Simulation summary

Crystal, Symmetry, System, Theory, Remark, Surface energy [J m-2]
ordered In0.5Al0.5N, P3m1, "(11-20) surface, 8.3 Å slab", PET-MAD-S 1.6 (machine-learned potential), -, 1.56
anti-CdCl2-type cesium oxide, -, "(11-20) surface, 4.1 Å slab", r2SCAN+D4, doubtful: it includes the strain energy of another functional's geometry, 0.19